DFT results

- NbSn₂PtTe₈ (P2/m): rVV10 volume 30.9 Å³ per atom
- MgZrNi₄ (F-43m): EAM (force field) volume 13.9 Å³ per atom
- PdPtS2 (Pmmm): PET-OMat-S (machine-learned potential) volume 19.2 Å³ per atom
- Nb2C (P-3m1), +2.4% biaxial strain in the (10-10) plane: r2SCAN meta-GGA volume 14.5 Å³ per atom
- Sc₃ZnGa₂ (P4/mmm): PET-OMAD-S (machine-learned potential) (remark: without LO-TO splitting) highest zone-center phonon frequency 226 cm⁻¹
- Sr₂Zn₄GaSnGe₂ (Amm2): PET-OMAD-S (machine-learned potential) (remark: without LO-TO splitting) highest zone-center phonon frequency 234 cm⁻¹
- Ga2O3 (Pbcn): SCAN+rVV10 calculated band gap 3.15 eV [experimental value: Ga2O3 (β, monoclinic): band gap 4.6 eV (direct, approximate)]
- Rb₂ZrCl₂Br₄ (C2/m), uniaxial strain ε = -2% along [010]: r2SCAN meta-GGA lowest optical phonon at the zone centre (negative if imaginary) 15.48 cm⁻¹, mean electronic relative permittivity 3.188, long-wavelength refractive index (mean over directions) 1.786
- RbNaAuSb (Ama2): DFT (PBEsol) (remark: without LO-TO splitting) highest zone-center phonon frequency 185 cm⁻¹
- MgYZn2Pb (I-4m2): AM05 (remark: without LO-TO splitting) highest zone-center phonon frequency 292 cm⁻¹
- FeN (I4/mmm): PBEsol+DMFT largest lasting moment of a d shell in the paramagnet 1.950 μB, largest instantaneous moment of a d shell 2.504 μB, mass enhancement of the quasiparticles 4.137
- Pt₂ZnGa₂ (P-3m1): RPA@r²SCAN formation energy -0.61 eV per atom